Simulation summary

Compound	Space group	Case	Functional	Remark	Strain energy per atom [meV atom⁻¹]	Uniaxial tensile stress (negative in compression) [GPa]
CrO₂Pt	No. 12	[001] axis strained by +3%, remaining dimensions unchanged	SevenNet-l3i5 (machine-learned potential)	doubtful	13.20	12.52